At the HSE12 level, orthorhombic B<sub>3</sub>AlP<sub>3</sub>As in No. 38 (pressure: 4.5 GPa) shows a calculated lowest direct band-gap energy E<sub>dir</sub> of 0.956 eV.